First-principles data

r2SCAN run on Hf diffusion in bulk Rh (remark: this method missed its lab check) finished: Em(Hf_Rh–V_Rh) = 1.88 eV